Calculated properties

DFT-PBEsol gives Cd2ZnTe3 (I-4m2) (-3% uniaxial strain along [001]) a lowest zone-center optical phonon frequency (negative if imaginary) of 30.64 1/cm.
PET-MAD-S 1.6 (machine-learned potential) gives ordered Hf0.25Zr0.75Si2 (C222, #21) a lowest zone-center optical phonon frequency (negative if imaginary) of 104.2 1/cm.
DFT-PBEsol predicts that dilithium trisulfide (Cmc2_1, #36) has a lowest zone-center optical phonon frequency (negative if imaginary) of 62.83 1/cm, a ⟨ε_∞⟩ of 5.887 and an orientationally averaged refractive index in the long-wavelength limit of 2.426.
EAM (force field) predicts that intermetallic Pt3Cu3Al2 (R-3m, #166) (remark: doubtful: it relaxed to a cell whose proportions differ from the given one's by over 8%) has a lowest zone-center optical phonon frequency (negative if imaginary) of 42.98 1/cm.
EAM (force field) gives intermetallic Pd3Fe (Pm-3m, #221) (on the lattice of Ni3Fe) a lowest zone-center optical phonon frequency (negative if imaginary) of 200.6 1/cm.
rev-vdW-DF2 gives anatase TiO2 (I41/amd) (-2.25% uniaxial strain along [001], other dimensions held) a lowest zone-center optical phonon frequency (negative if imaginary) of 134.0 1/cm.
DFT-PBE gives carbon (Fd-3m, #227) (+1% biaxial strain in the (111) plane) a lowest zone-center optical phonon frequency (negative if imaginary) of 1262 1/cm.
PET-MAD-S 1.6+D3(BJ) (machine-learned potential) gives AuGaF4 (Cmmm) a lowest zone-center optical phonon frequency (negative if imaginary) of 15.54 1/cm.
PET-OMAD-S (machine-learned potential) gives the indium gallium aluminum sulfide In2GaAlS6 (P-6m2, #187) (at 1 GPa) a lowest zone-center optical phonon frequency (negative if imaginary) of -130.7 1/cm.
PBE+D3(BJ) gives Janus SnSSe (P3m1) (-0.75% biaxial strain in the (0001) plane) a lowest zone-center optical phonon frequency (negative if imaginary) of 142.7 1/cm.
MACE-MPA-0 (machine-learned potential) predicts that ZrSiC2 (P3m1, #156) has a lowest zone-center optical phonon frequency (negative if imaginary) of 126.7 1/cm.
SevenNet-l3i5 (machine-learned potential) predicts that InAl2P2As (P3m1) has a lowest zone-center optical phonon frequency (negative if imaginary) of 60.46 1/cm.